Simulation summary

We ran r2SCAN+rVV10 on C4H3CuI2N2 (space group P21/c, #14) and found that its calculated bandgap energy is 1.0 eV.

We ran r2SCAN meta-GGA on V4Si2CN (space group P-3m1) and found that its average partial charge on vanadium by Bader partitioning is 1.25 e, its average partial charge on silicon by Bader partitioning is -0.80 e, its average partial charge on carbon by Bader partitioning is -1.71 e and its average partial charge on nitrogen by Bader partitioning is -1.71 e.

When cerium pyrosilicate (Ce2Si2O7) (space group P21/c, #14) is calculated with r2SCAN+U, the bulk modulus B is 87 GPa.

We ran HSE06 hybrid DFT on FrNaHgF6 (space group P312, #149) and found that its calculated minimum direct band gap is 2.56 eV and its bandgap calculated with spin–orbit coupling (SOC) is 2.44 eV.